Computed values

We ran r2SCAN+rVV10 with HSE06 band edges on cubic ZrO2 (110) deposited on rhombohedral BaTiO3 (11-20) and found that its valence band step from BaTiO3 to ZrO2 is -0.02 eV and its conduction band step from BaTiO3 to ZrO2 is 1.31 eV.

When RbLuS2 (0001) deposited on KN3 (100) is calculated with r2SCAN+rVV10 with HSE06 band edges, the valence band step from KN3 to RbLuS2 is 4.04 eV and the conduction band step from KN3 to RbLuS2 is 1.76 eV.

We ran r2SCAN+rVV10 with HSE06 band edges on trigonal La2O3 (0001) deposited on RuAl2 (001) and found that its valence band step from RuAl2 to La2O3 is -3.58 eV and its conduction band step from RuAl2 to La2O3 is 1.10 eV.

When CdSnP2 (110) deposited on CdSnAs2 (110) is calculated with HSE06 hybrid DFT (remark: not checked against measurements), the valence band step from CdSnAs2 to CdSnP2 is -0.41 eV and the conduction band step from CdSnAs2 to CdSnP2 is 0.60 eV.